DFT (r2SCAN) gives an added Pt atom in niobium boride NbB2 (P6/mmm, No. 191) (on a B site, having kicked out the B atom) a magnetic moment on the Pt atom of 0 μB, a relaxation volume ΔV_rel of 25.6 Å3 and a nearest Pt–B separation of 2.02 Å.